* gas-phase reaction Fe(hfac)2 → Fe(hfac) + hfac, hfac: hexafluoroacetylacetonato: a collision-limit estimate on ωB97M-V//PBE0-D3(BJ) (remark: not checked against measurements; a ground state's spin is unsure) common logarithm of an upper bound on the high-pressure-limit rate constant in s⁻¹ at 200 °C -34.3, common logarithm of an upper bound on the high-pressure-limit rate constant in s⁻¹ at 300 °C -24.5, common logarithm of an upper bound on the high-pressure-limit rate constant in s⁻¹ at 400 °C -17.7
* the gas-phase reaction BMe2(SH) → BMe2 + SH: a collision-limit estimate on ωB97M-V//PBE0-D3(BJ) (remark: not checked against measurements) common logarithm of an upper bound on the high-pressure-limit rate constant in s⁻¹ at 200 °C -32.6, common logarithm of an upper bound on the high-pressure-limit rate constant in s⁻¹ at 300 °C -23.7, common logarithm of an upper bound on the high-pressure-limit rate constant in s⁻¹ at 400 °C -17.4
* the gas-phase reaction GeEt3 → GeEt2 + Et: a collision-limit estimate on ωB97M(2)//PBE0-D3(BJ) (remark: not checked against measurements) common logarithm of an upper bound on the high-pressure-limit rate constant in s⁻¹ at 200 °C -1.8, common logarithm of an upper bound on the high-pressure-limit rate constant in s⁻¹ at 300 °C 2.0, common logarithm of an upper bound on the high-pressure-limit rate constant in s⁻¹ at 400 °C 4.6
* gas-phase reaction [BH2(NH2)]2 → 2 BH2(NH2): a collision-limit estimate on ωB97M-V//PBE0-D3(BJ) (remark: not checked against measurements; at the collision or kT/h limit) common logarithm of an upper bound on the high-pressure-limit rate constant in s⁻¹ at 300 °C 13.1, common logarithm of an upper bound on the high-pressure-limit rate constant in s⁻¹ at 400 °C 13.1
* gas-phase reaction GaH2(NH2) → GaH(NH2) + H: a collision-limit estimate on PBE0-D3(BJ) (remark: not checked against measurements) common logarithm of an upper bound on the high-pressure-limit rate constant in s⁻¹ at 200 °C -19.3, common logarithm of an upper bound on the high-pressure-limit rate constant in s⁻¹ at 300 °C -12.9, common logarithm of an upper bound on the high-pressure-limit rate constant in s⁻¹ at 400 °C -8.4
* gas-phase reaction Ag(hfac)(PF3) → Ag(hfac) + PF3, hfac: hexafluoroacetylacetonato: a collision-limit estimate on r2SCAN-D4//PBE0-D3(BJ) (remark: not checked against measurements) common logarithm of an upper bound on the high-pressure-limit rate constant in s⁻¹ at 200 °C 4.0, common logarithm of an upper bound on the high-pressure-limit rate constant in s⁻¹ at 300 °C 6.5, common logarithm of an upper bound on the high-pressure-limit rate constant in s⁻¹ at 400 °C 8.2
* gas-phase reaction LaCl2(NHtBu) → LaCl2 + NHtBu: a collision-limit estimate on r2SCAN-D4//PBE0-D3(BJ) (remark: not checked against measurements) common logarithm of an upper bound on the high-pressure-limit rate constant in s⁻¹ at 200 °C -22.4, common logarithm of an upper bound on the high-pressure-limit rate constant in s⁻¹ at 300 °C -15.1, common logarithm of an upper bound on the high-pressure-limit rate constant in s⁻¹ at 400 °C -10.0
* gas-phase reaction ReCp(CO)2(PH3) → ReCp(CO)(PH3) + CO: a collision-limit estimate on r2SCAN-D4//PBE0-D3(BJ) (remark: not checked against measurements; a ground state's spin is unsure) common logarithm of an upper bound on the high-pressure-limit rate constant in s⁻¹ at 200 °C -17.2, common logarithm of an upper bound on the high-pressure-limit rate constant in s⁻¹ at 300 °C -11.0, common logarithm of an upper bound on the high-pressure-limit rate constant in s⁻¹ at 400 °C -6.6
* gas-phase reaction TiBr → Ti + Br: a collision-limit estimate on ωB97M-V//PBE0-D3(BJ) (remark: not checked against measurements; a ground state's spin is unsure) common logarithm of an upper bound on the high-pressure-limit rate constant in s⁻¹ at 200 °C -24.1, common logarithm of an upper bound on the high-pressure-limit rate constant in s⁻¹ at 300 °C -17.3, common logarithm of an upper bound on the high-pressure-limit rate constant in s⁻¹ at 400 °C -12.6
* gas-phase reaction AlMe2Et → AlMe2 + Et: a collision-limit estimate on CCSD(T)//PBE0-D3(BJ) (remark: not checked against measurements) common logarithm of an upper bound on the high-pressure-limit rate constant in s⁻¹ at 200 °C -17.0, common logarithm of an upper bound on the high-pressure-limit rate constant in s⁻¹ at 300 °C -10.8, common logarithm of an upper bound on the high-pressure-limit rate constant in s⁻¹ at 400 °C -6.4
* gas-phase reaction ZrCl3(SMe) → ZrCl3 + SMe: a collision-limit estimate on CCSD(T)//PBE0-D3(BJ) (remark: not checked against measurements) common logarithm of an upper bound on the high-pressure-limit rate constant in s⁻¹ at 200 °C -19.9, common logarithm of an upper bound on the high-pressure-limit rate constant in s⁻¹ at 300 °C -13.3, common logarithm of an upper bound on the high-pressure-limit rate constant in s⁻¹ at 400 °C -8.6
* gas-phase reaction MoCpH(CO)3 → MoCpH(CO)2 + CO: a collision-limit estimate on PBE0-D3(BJ) (remark: not checked against measurements; a ground state's spin is unsure) common logarithm of an upper bound on the high-pressure-limit rate constant in s⁻¹ at 200 °C -7.7, common logarithm of an upper bound on the high-pressure-limit rate constant in s⁻¹ at 300 °C -3.3, common logarithm of an upper bound on the high-pressure-limit rate constant in s⁻¹ at 400 °C -0.2
* gas-phase reaction TeMe(OiPr) → TeMe + OiPr: a collision-limit estimate on CCSD(T)//PBE0-D3(BJ) (remark: not checked against measurements; spin-orbit coupling is treated only roughly) common logarithm of an upper bound on the high-pressure-limit rate constant in s⁻¹ at 200 °C -6.2, common logarithm of an upper bound on the high-pressure-limit rate constant in s⁻¹ at 300 °C -1.9, common logarithm of an upper bound on the high-pressure-limit rate constant in s⁻¹ at 400 °C 1.2
* gas-phase reaction AlH2(NEtMe) → AlH(NEtMe) + H: a collision-limit estimate on ωB97M(2)//PBE0-D3(BJ) (remark: not checked against measurements) common logarithm of an upper bound on the high-pressure-limit rate constant in s⁻¹ at 200 °C -23.6, common logarithm of an upper bound on the high-pressure-limit rate constant in s⁻¹ at 300 °C -16.6, common logarithm of an upper bound on the high-pressure-limit rate constant in s⁻¹ at 400 °C -11.7
* the gas-phase reaction AlMeCl2(C2H4) → AlMeCl2 + C2H4: a collision-limit estimate on ωB97M-V//PBE0-D3(BJ) (remark: not checked against measurements) common logarithm of an upper bound on the high-pressure-limit rate constant in s⁻¹ at 200 °C 12.1, common logarithm of an upper bound on the high-pressure-limit rate constant in s⁻¹ at 300 °C 12.9
* the gas-phase reaction Hf(MeCp)2Me(OMe) → Hf(MeCp)2Me + OMe: a collision-limit estimate on r2SCAN-D4//PBE0-D3(BJ) (remark: not checked against measurements) common logarithm of an upper bound on the high-pressure-limit rate constant in s⁻¹ at 200 °C -27.4, common logarithm of an upper bound on the high-pressure-limit rate constant in s⁻¹ at 300 °C -19.3, common logarithm of an upper bound on the high-pressure-limit rate constant in s⁻¹ at 400 °C -13.5